Simulation summary

DFT-r2SCAN run on orthorhombic intermetallic SrPdFeAl₅ (space group Imm2) finished: net spin moment = 0.28 μB/atom
DFT-HSE06 run on Au2SnSb (space group P4/mmm), +1.6% uniaxial strain along [110] finished: calculated band gap E_g = 0.00 eV
optB88-vdW run on rhombohedral Nb₄SiC₅ (space group R3m) (remark: doubtful: it includes the strain energy of another functional's geometry) finished: ΔE_f = 0.33 eV atom⁻¹
SevenNet-l3i5 (machine-learned potential) run on monoclinic intermetallic Y₄CoCuPd (space group P2/m) finished: bulk modulus B_0 = 58 GPa
DFT-PBEsol run on orthorhombic iron tin silicide (Fe₅Sn₂Si) (space group Cmmm), +3% [010] uniaxial strain (remark: not the ground state) finished: distance from tin to the furthest atom in its first coordination sphere = 3.142 Å, average transverse strain = -1.163 %
AM05 run on tetragonal LaZn₂SbAs (space group P4/nmm) (remark: doubtful: it includes the strain energy of another functional's geometry) finished: ΔE_f = -0.46 eV atom⁻¹
OFR2 run on orthorhombic aluminum telluride (AlTe₃) (space group Cmcm) (remark: doubtful: it includes the strain energy of another functional's geometry) finished: ΔE_f = -0.04 eV atom⁻¹
DFT-PBEsol run on tetragonal CuGa₂PS₂ (space group I-4m2), +4.5% [001] uniaxial strain finished: hole effective mass m_h* harmonically averaged over directions = 0.261 mₑ
DFT-PBEsol run on monoclinic Ga₃BN₂P₂ (space group Pm) finished: ΔE_f = -0.26 eV atom⁻¹
DFT-r2SCAN run on cubic SrCu₃Ge₄O₁₂ (space group Im-3), +2% equibiaxial strain in (001) finished: ρ = 6.390 g/cc, average distance from each atom to its closest neighbor = 1.968 Å, min. Sr–1NN distance = 2.591 Å, distance from strontium to the furthest atom in its first coordination sphere = 2.635 Å, lattice strain Δd/d_0 of the (001) planes = -1.188 %
PBEsol+DMFT run on hexagonal yttrium cobalt aluminum boride (Y₂Co₆Al₃B) (space group P-6m2) finished: highest long-lived on-site d-electron moment in the paramagnetic (PM) phase = 0.288 Bohr magnetons, maximum instantaneous local moment of a d shell = 1.421 Bohr magnetons, quasiparticle mass renormalization = 1.517
DFT-HSE06 run on Ge2SeTe (space group Cm) finished: calculated min. direct gap = 0.976 eV
r2SCAN+rVV10 run on cubic intermetallic Ta₇Co (space group Im-3m) finished: volume per atom = 16.8 Å^3/atom
DFT-r2SCAN run on tetragonal intermetallic Ta₄RhFe₃ (space group P4/mmm), +0.75% shear, axes [100] and [001] finished: density of states N(E) averaged over approximately E_F ± 0.2 eV = 0.788 states/eV per atom, spin polarization P close to the Fermi level = 37.75 %, largest on-site spin moment = 1.919 Bohr magnetons, strain energy = 0.193 meV per atom, shear stress = 0.534 GPa
revTPSS run on 9R-ZnS finished: calculated band gap E_g = 2.33 eV; vs lab value: ZnS (phase not stated): band gap = 3.68 eV (300 K)
DFT-r2SCAN run on monoclinic ordered H₃In₀.₅Ga₀.₅NF₃ (space group Cm) finished: average electron effective mass = 0.55 mₑ
DFT-PBEsol run on hexagonal potassium niobium sulfide (KNbS₂) (space group P-6m2) finished: frequency of the lowest Γ-point optical mode (negative values denote imaginary frequencies) = 116.5 1/cm, orientationally averaged electronic relative permittivity ε_r,∞ = 10.48, n_avg (long-wavelength limit, mean over directions) = 3.237
DFT-PBEsol run on hexagonal intermetallic InSn (space group P-6m2) finished: ΔE_f = 0.01 eV atom⁻¹
DFT-HSE06 run on orthorhombic lanthanum platinum silicide (LaPtSi₂) (space group Cmcm) finished: density of states N(E) averaged over approximately E_F ± 0.2 eV = 0.343 states/eV per atom
PBEsol+DMFT run on hexagonal Zr₃Mo₃Ge₂Si (space group P-62m) finished: highest long-lived on-site d-electron moment in the paramagnetic (PM) phase = 0.288 Bohr magnetons, maximum instantaneous local moment of a d shell = 1.778 Bohr magnetons, quasiparticle mass renormalization = 1.162
r2SCAN+D3(BJ) run on C4Br4S3 (space group P-1), on the lattice of C4Cl4S3 finished: average distance from each atom to its closest neighbor = 1.714 Å, avg. 1NN shell distance (Br site) = 2.046 Å
DFT (LDA) run on tetragonal intermetallic Sc₄ZrFe₅ (space group P4/mmm) finished: volume per atom = 14.2 Å^3/atom
DFT-PBEsol run on trigonal intermetallic CuAuNiSn₂ (space group P3m1) finished: bulk modulus B_0 = 117 GPa
DFT (LDA) run on rhombohedral Si₃Ta₂C₂N₃ (space group R3m), at a pressure of 16 GPa finished: density of states N(E) averaged over approximately E_F ± 0.2 eV = 0.186 states/eV per atom
r2SCAN+D3(BJ) run on orthorhombic SiClF₃ (space group Cmc2₁), at a pressure of 3 GPa finished: average electron effective mass = 0.54 mₑ
MS1 run on Ti4S2Se5Te (space group P3m1), on the lattice of Hf4S2Se5Te (remark: doubtful: the average over energy may be far from the value at the Fermi level itself, and can even change the other way) finished: density of states N(E) averaged over approximately E_F ± 0.4 eV = 0.473 states/eV per atom
DFT (LDA) run on cubic rubidium lithium nickel fluoride (Rb₂LiNiF₆) (space group Fm-3m), ferromagnetically ordered finished: density of states N(E) averaged over approximately E_F ± 0.4 eV = 0.271 states/eV per atom, spin polarization P close to the Fermi level = 91.07 %, largest on-site spin moment = 0.769 Bohr magnetons
r2SCAN+D3(BJ) run on monoclinic BaAsTe₂F (space group C2/m) finished: ⟨d_NN⟩ (As site, 4-fold coordination) = 2.845 Å
SevenNet-l3i5+D3(BJ) (machine-learned potential) run on monoclinic CBr₂OS (space group P2₁/c) (remark: doubtful: it relaxed to a cell whose proportions differ from the given one's by over 8%) finished: G_VRH = 3.12 GPa, aggregate Young's modulus Y (VRH) = 7.59 GPa, VRH Poisson's ratio = 0.217
r2SCAN+rVV10 run on trigonal NbVS₂Se₂ (space group P-3m1), non-spin-polarized finished: volume per atom = 19.7 Å^3/atom
TM run on CrCo3 (space group Pmmm) (remark: doubtful) finished: net spin moment = 0.59 μB/atom
DFT-r2SCAN run on triclinic intermetallic MnPd₄ (space group P-1), +0.5% [010] uniaxial strain finished: density of states N(E) averaged over approximately E_F ± 0.4 eV = 0.975 states/eV per atom, largest on-site spin moment = 4.189 Bohr magnetons, strain energy = 0.207 meV per atom, σ_uniaxial (tensile > 0) = 0.755 GPa